First-principles data

We ran HSE06 on r²SCAN geometries on an O atom (bonded to 3 In and 2 Zn; 2.92 Å from the defect) at interstitial H (charge -1; as a hydroxyl; nearest metals Zn at 2.3 Å, Zn at 2.5 Å, In at 2.8 Å, Zn at 3.3 Å and In at 3.3 Å) in amorphous In-Zn oxide (In:Zn = 1:1) (remark: such values missed their lab check; a learned potential made the glass; it may ionize in a larger cell; metals trap two of the electrons, and in HSE06 such forms are almost never as stable as charge +1) and found that its quadrupole coupling C_Q of ¹⁷O is 1.15 MHz.
We ran LAK on r²SCAN geometries on an O atom (neighbours Ga at 1.81 Å (which has 3 O), Zn at 1.95 Å (4 O), In at 2.08 Å (6 O); 3.07 Å from the defect) at an O vacancy holding one H (charge 0; as H on metal; the missing O was bonded to 2 Ga and 1 Zn; nearest metals Ga at 1.7 Å, Ga at 1.8 Å, Zn at 2.0 Å, Zn at 3.8 Å and In at 3.8 Å) in amorphous InGaZnO<sub>4</sub> (remark: a learned potential made the glass; it may ionize in a larger cell; this form is never the stable one in HSE06) and found that its net s spin on the atom (in its PAW sphere) is 0.004 electrons and its net p spin on the atom (in its PAW sphere) is 0.043 electrons.
We ran r²SCAN+rVV10 on a neutral Al atom on Si's site in H-covered Si(001)-2×1 (2.36 nm² cell) (remark: its k-points omit Γ, so the gap may be too wide) and found that its calculated gap of the thin slab with its surface states (with Al in the sixth atomic layer) is 0.07 eV and its calculated gap of the thin slab with its surface states (with Al in the top atomic layer, without that site's H) is 1.32 eV.
We ran r²SCAN+rVV10 on Sn(NMe2)4 adsorbed on Si(100)-(2×1), with one F on each dimer atom (associative (non-dissociative) adsorption at 0.85 nm⁻²) (remark: at best metastable, as a reacted form is lower in r2SCAN+rVV10) and found that its net Bader charge on the adsorbate is 0.14 e and its vacuum level shift on adsorption is -1.66 eV.
When a Mo atom occupying an In lattice site neighboring a Ga atom occupying an In lattice site in bixbyite indium(III) oxide (charge +1, spin 1, on the In site with 6 O at a mean 2.18 Å and the In site with 6 O at a mean 2.19 Å, about C1 symmetry, nucleus: In with 6 O at 2.13 to 2.26 Å, 3.38 Å from the atom with the most spin) is calculated with HSE06, the quadrupole coupling eQVzz/h of ¹¹⁵In is 127 MHz, the field-gradient asymmetry η is 0.77, the net spin on the atom (in its Voronoi cell) is 0.009 electrons, the net s spin on the atom (in its PAW sphere) is 0.008 electrons and the net p spin on the atom (in its PAW sphere) is 0.003 electrons.
We ran HSE06 on r²SCAN geometries on an O atom (bonded to 4 Zn; 3.74 Å from the defect) (the higher in coupling of 2 such) at an O vacancy (charge 0; the missing O was bonded to 4 Zn; nearest metals Zn at 1.5 Å, Zn at 1.5 Å, Zn at 1.9 Å, Zn at 2.4 Å and Zn at 3.4 Å) in a-GaZnO (Ga:Zn = 1:5) (remark: such values missed their lab check; a learned potential made the glass; the sign means little, as η is near 1) and found that its quadrupole coupling C_Q of ¹⁷O is 0.82 MHz.
We ran rev-vdW-DF2 on r²SCAN+rVV10 geometries on the reaction Ge-S + HCl → Ge-Cl + H-S of one molecule with one Ge-S bond in a-GeS<sub>2</sub> (scission of a representative 2.27 Å bond, with 4 S around the attacked germanium and 2 Ge subtending 82° at the leaving sulfur) (remark: barely checked against measurements; a learned potential made the glass; probably about 0.2 eV too low, to judge by coupled cluster on molecules; a higher saddle may lie on the way) and found that its transition-state energy (relative to the free gas and the empty glass) is 0.73 eV and its activation barrier (from the molecule's lowest state beside the bond) is 1.06 eV.
When a N-on-B antisite defect in boron nitride (BN) (space group F-43m) (net magnetization 1 μB (q = +1), 0 μB (q = 0)) is calculated with HSE06 + one-dimensional multiphonon theory (remark: from an extrapolated curve; depends on where the coupling is taken; such values missed their lab check badly, and real capture can be far faster), the direct multiphonon capture cross-section at 300 K (hole capture at charge 0) is 6e-22 cm², the direct multiphonon capture cross-section at 150 K (hole capture at charge 0) is 5.6e-22 cm², the direct multiphonon capture cross-section at 450 K (hole capture at charge 0) is 1.1e-21 cm², the direct multiphonon capture coefficient at 300 K (hole capture at charge 0) is 6.9e-15 cm³/s and the activation energy of the capture cross-section near 300 K (hole capture at charge 0) is 0.02 eV.
We ran r2SCAN on a free-standing 1.13 nm thick (110) film of MoSi2 (space group I4/mmm) (5 atomic layers, with 5.6 Cl atoms/nm² adsorbed in an ordered layer on the top face, 300 K, current along [1-10]) (remark: not checked against measurements) and found that its ballistic conductance per width (Fermi level shifted by -0.2 eV) is 4.99 G₀/nm, its ballistic conductance per width (Fermi level shifted by -0.1 eV) is 4.55 G₀/nm, its ballistic conductance per width (Fermi level shifted by +0.1 eV) is 5.48 G₀/nm and its ballistic conductance per width (Fermi level shifted by +0.2 eV) is 5.68 G₀/nm.
We ran PBEsol (partly with r²SCAN force constants) + T-matrix and Boltzmann transport on a Ba atom occupying a C lattice site in 4H-silicon carbide (4H structure, defect on C_h with net charge +2 and 2 unpaired electrons, carrier scattering not included, 1e20 defects per cm³) (remark: the same calculation in r2SCAN missed its lab check on dopants that give free carriers; leaves out scattering by the defect's spin or reorientation; from a small supercell, whose images affect the defect strongly; sensitive to a small gap between the defect's levels) and found that its mean phonon-defect scattering rate from the mass change alone (2 THz) is 2.3 ns⁻¹, its mean phonon-defect scattering rate from the mass change alone (3 THz) is 22 ns⁻¹, its mean phonon-defect scattering rate from the mass change alone (4 THz) is 240 ns⁻¹, its mean phonon-defect scattering rate from the mass change alone (6 THz) is 170 ns⁻¹, its mean phonon-defect scattering rate from the mass change alone (8 THz) is 67 ns⁻¹ and its mean phonon-defect scattering rate from the mass change alone (12 THz) is 85 ns⁻¹.
We ran HSE06 on an O vacancy with added H near the interface of amorphous ZrO2 on amorphous Al2O3 (5.2 Å into the amorphous Al2O3 from interface 1) (remark: one site in one model; this method missed its lab check) and found that its isotropic Al-27 hyperfine coupling of the atom with the most spin (charge state 0) is 702.2 MHz.
When Nb randomly substituted for Ir in iridium (Ir) (space group Fm-3m) (12.0 defects per 100 lattice sites) is calculated with r²SCAN on PBEsol geometries, the density of states at the Fermi level is 0.78 states/(eV atom).
We ran ωB97X-D3(BJ) on the gas-phase reaction Ru(OH)Cl(CO)<sub>3</sub> + H<sub>2</sub>O → Ru(OH)<sub>2</sub>(CO)<sub>3</sub> + HCl and found that its Ru-O distance (new bond in the first product) is 1.92 Å, its Ru-O Mayer bond order (new bond in the first product) is 0.95, its Hirshfeld charge on the Ru in the first product is 0.47 e, its H-Cl distance (new bond in the second product) is 1.28 Å and its H-Cl Mayer bond order (new bond in the second product) is 0.99.
When a shorted metal-ferroelectric-metal structure of Pca2_1 Hf<sub>0.5</sub>Zr<sub>0.5</sub>O<sub>2</sub>(001) with Mo(110) as top and bottom electrodes (8 cation planes thick, ordered alloy, bcc Mo strained to fit the film, abrupt single-domain model, polarization counted from cubic fluorite, with 1/2 O removed for each outermost cation at its top interface, at the bottom electrode) is calculated with TASK on r²SCAN+rVV10 geometries (remark: the same calculation in r2SCAN+rVV10 missed its lab check; includes any change in the interface's bonding), the change in the electron barrier on polarization switching (pointing away from the electrode minus toward it) is -0.01 eV.
We ran HSE06 on r²SCAN+rVV10 geometries on monolayer TaOFCl (NbOI<sub>2</sub> type, ordered Cl/F bridges, metals paired across the chlorine bridges) (initialized with a polar distortion and relaxed) (remark: not checked against measurements; it has no polar well) and found that its calculated band gap is 1.79 eV.
We ran harmonic transition-state theory on rev-vdW-DF2 on the reaction CH3CH2OH* → CH2CH2OH* + H* on Mo(110) precovered with 2.7 CH2CHCH2 per nm² (1.12 nm² cell) (remark: this method missed its lab check on clean surfaces' barriers) and found that its log10 of the forward rate constant in s⁻¹ (200 °C) is 6.5, its log10 of the forward rate constant in s⁻¹ (300 °C) is 7.5, its log10 of the forward rate constant in s⁻¹ (400 °C) is 8.3 and its log10 of the backward rate constant in s⁻¹ (300 °C, per site at unit coverages) is 4.1.